SCAN run on Ge4SSe3 in Pmmm finished: V/N = 21.5 Å³ per atom
DFT (PBE) run on ZrTiH₂ in Pmmm, orthorhombic, -2% equibiaxial strain in (010) finished: V/N = 11.3 Å³ per atom
DFT-LDA run on NiCo₃ in Pm3̄m, cubic finished: V/N = 10.0 Å³ per atom
PET-OMAD-S (machine-learned potential) run on ScAlN₂ in Cm, monoclinic finished: V/N = 12.1 Å³ per atom